Calculated properties

r2SCAN on HSE06 geometries predicts that the (Si_Al + Si_Al) complex in theta-Al2O3 (charge +1, spin 1/2, on the Al site with 4 O at a mean 1.77 Å and the Al site with 4 O at a mean 1.77 Å, about Cs symmetry, nucleus: O with 1 Si at 1.71 Å and 3 Al at 2.00 to 2.06 Å, 1.71 Å from the atom with the most spin, mean of 2 alike) (remark: this charge is never the stable one) has a quadrupole coupling eQVzz/h of ¹⁷O of -3.32 MHz and a net spin on the atom (in its Voronoi cell) of 0.056 electrons.

r2SCAN on HSE06 geometries predicts that Ga on Mg's site next to Sc on Mg's site in MgO (Fm-3m) (charge -1, spin 1/2, about C2v symmetry, nucleus: O with 5 Mg at 2.03 to 2.13 Å and 1 Sc at 2.20 Å, 2.2 Å from the atom with the most spin, mean of 2 alike) (remark: the sign means little, as η is near 1) has a quadrupole coupling eQVzz/h of ¹⁷O of -0.77 MHz.

r2SCAN on HSE06 geometries gives the Tc_Ge defect in rutile GeO2 (P42/mnm) (charge +1, spin 1, about C2h symmetry, nucleus: O with 1 Tc at 1.91 Å and 2 Ge at 1.91 Å, 1.91 Å from the atom with the most spin, mean of 2 alike) (remark: the ground state is unsure) a quadrupole coupling eQVzz/h of ¹⁷O of 4.17 MHz and a net spin on the atom (in its Voronoi cell) of 0.006 electrons.

r2SCAN on HSE06 geometries gives the (Cl_O + H_i) complex in monoclinic ZrO2 (charge +1, spin 1/2, on the O site with 3 Zr at a mean 2.09 Å, about C1 symmetry, nucleus: O with 4 Zr at 2.11 to 2.30 Å, 2.11 Å from the atom with the most spin) (remark: this charge is never the stable one) a quadrupole coupling eQVzz/h of ¹⁷O of -0.47 MHz and a net spin on the atom (in its Voronoi cell) of 0.071 electrons.

r2SCAN on HSE06 geometries predicts that a substitutional vanadium impurity at the Ti site in anatase TiO2 (I41/amd) (charge 0, spin 1/2, about Cs symmetry, nucleus: O with 1 V at 1.87 Å and 2 Ti at 1.97 to 1.98 Å, 1.87 Å from the atom with the most spin) has a quadrupole coupling eQVzz/h of ¹⁷O of 0.68 MHz and a net spin on the atom (in its Voronoi cell) of -0.007 electrons.

r2SCAN on HSE06 geometries gives the (Si_Hf + Cu_i) complex in monoclinic HfO2 (charge +2, spin 1/2, about C1 symmetry, nucleus: O with 1 Si at 1.80 Å, 1 Cu at 1.96 Å and 2 Hf at 2.26 to 2.31 Å, 1.96 Å from the atom with the most spin) a quadrupole coupling eQVzz/h of ¹⁷O of 5.02 MHz and a net spin on the atom (in its Voronoi cell) of 0.098 electrons.

PBEsol on HSE06 geometries gives the (Cu_Zn + Vac_O) complex in wurtzite ZnO (P63mc) (charge 0, spin 1/2, about Cs symmetry, nucleus: O with 4 Zn at 1.97 to 2.01 Å, 3.12 Å from the atom with the most spin) (remark: this charge is never the stable one; not a gapped ground state in this method; the sign means little, as η is near 1) a quadrupole coupling eQVzz/h of ¹⁷O of -0.86 MHz.

r2SCAN on HSE06 geometries gives Os on Ti's site in tetragonal SrTiO3 (I4/mcm) (charge 0, spin 1, about C1 symmetry, nucleus: O with 1 Ti at 1.93 Å, 1 Os at 1.99 Å and 3 Sr at 2.67 to 2.81 Å, 1.99 Å from the atom with the most spin) (remark: some of the distortion may be the host's own) a quadrupole coupling eQVzz/h of ¹⁷O of -3.77 MHz and a net spin on the atom (in its Voronoi cell) of 0.060 electrons.

HSE06 predicts that W on Hf's site in HfZrO4 (Pc) (polar orthorhombic phase, Hf and Zr in alternate (001) planes, charge -1, spin 3/2, about C1 symmetry, nucleus: O with 1 Hf at 2.03 Å and 2 Zr at 2.03 to 2.14 Å, 2.8 Å from the atom with the most spin) (remark: the sign means little, as η is near 1) has a quadrupole coupling eQVzz/h of ¹⁷O of 0.77 MHz and a field-gradient asymmetry η of 0.99.

r2SCAN on HSE06 geometries gives the Os_In defect in c-In2O3 (charge +1, spin 1, on the In site with 6 O at a mean 2.18 Å, about Ci symmetry, nucleus: O with 1 Os at 2.05 Å and 3 In at 2.19 to 2.26 Å, 2.05 Å from the atom with the most spin, mean of 2 alike) a quadrupole coupling eQVzz/h of ¹⁷O of -3.18 MHz and a net spin on the atom (in its Voronoi cell) of 0.041 electrons.

r2SCAN on HSE06 geometries predicts that the (Ge_La + Si_La) complex in hexagonal La2O3 (P-3m1) (charge +1, spin 1/2, about C1 symmetry, nucleus: O with 5 La at 2.42 to 2.81 Å, 3.3 Å from the atom with the most spin, mean of 2 alike) (remark: this charge is never the stable one) has a quadrupole coupling eQVzz/h of ¹⁷O of 1.06 MHz and a net spin on the atom (in its Voronoi cell) of 0.033 electrons.

r2SCAN on HSE06 geometries gives the (Al_Si + F_O) complex in HfSiO4 (I41/amd) (charge +1, spin 1/2, about C1 symmetry, nucleus: O with 1 Si at 1.63 Å and 2 Hf at 2.11 to 2.32 Å, 2.79 Å from the atom with the most spin) a quadrupole coupling eQVzz/h of ¹⁷O of 2.57 MHz and a net spin on the atom (in its Voronoi cell) of 0.046 electrons.